crystal & space group & system & functional & remark & result \\
\hline
orthorhombic Al5Zn2Sr(010) & Immm, orthorhombic & film 14.6 angstroms in thickness & PET-OMAD-S (machine-learned potential) & - & γ_surf 0.8 J/m² \\
orthorhombic V4C3 & Cmmm, orthorhombic & neutral vacant vanadium site (5-fold site), supercell of 28 atoms & r2SCAN & - & average outward displacement of the defect's nearest neighbors 0.002 Å; maximum host-atom displacement Δr_max 0.098 Å \\
Ba5Sr4 & I4/mmm & neutral Ba vacancy (next to 8 Ba), 27-atom cell & HSE06 & - & near-Fermi-level density of states (DOS, window half-width ≈ 0.4 eV) 1.333 states/eV per atom \\
rhombohedral AuCaBa2 & R3m, rhombohedral & - & HSE06 & doubtful: it includes the strain energy of another functional's geometry & enthalpy of formation -0.3 eV/atom \\